Ag2In8As7Te3 (Cm) was studied in r²SCAN, where its V/N equals 29.9 A^3/atom.
TlGa12As13 (R3) was studied in r²SCAN, where its V/N equals 23.2 A^3/atom.